{"formula": "Sc₄PdNi₂Cu", "sg": "R-3m", "case": "-0.5% equibiaxial strain in (10-10)", "xc": "GAM", "density of states N(E) averaged over approximately E_F ± 0.2 eV [states/eV per atom]": 0.750, "E(ε) − E(0) [meV per atom]": 0.561, "average in-plane normal stress (+ tensile, − compressive) [GPa]": -0.847}
{"formula": "TiPtNiZn", "sg": "I-4m2", "case": "uniaxial [100] strain of -2.25%, laterally clamped", "xc": "WC", "remark": "doubtful: the average over energy may be far from the value at the Fermi level itself, and can even change the other way", "density of states N(E) averaged over approximately E_F ± 0.2 eV [states/eV per atom]": 0.641}